{"compound": "gaseous Ru(NH2)2Cl4", "method": "PW6B95-D3(BJ)//ωB97X-D3(BJ)", "remark": "the singlet is spin-contaminated, so the true gap may be twice this; spin-contaminated; a species has a lower, rearranged form", "S–T gap (E_singlet − E_triplet) [kJ/mol]": 1.9}
{"compound": "gaseous Ni(SiCl3)(tmeda)Cl", "system": "tmeda: tetramethylethylenediamine", "method": "r²SCAN-D4//ωB97X-D3(BJ)", "remark": "a ground state's spin is unsure", "S–T gap (E_singlet − E_triplet) [kJ/mol]": -3.6}
{"compound": "gaseous PtF4I2", "method": "r²SCAN-D4//ωB97X-D3(BJ)", "remark": "the singlet is spin-contaminated, so the true gap may be twice this; strong spin-orbit coupling is left out", "S–T gap (E_singlet − E_triplet) [kJ/mol]": 17.0}